First-principles data

the aqueous equilibrium [In(H2O)6]³⁺ + C2O4²⁻ ⇌ [In(C2O4)(H2O)4]⁺ + 2 H2O, ligand, in any protonation state: oxalate by ωB97M-V/C-PCM//B3LYP-D4 with no outer waters (remark: the same calculation in ωB97M-V/SMD missed its lab check) -> log10 K_assoc at T = 25 °C 32.4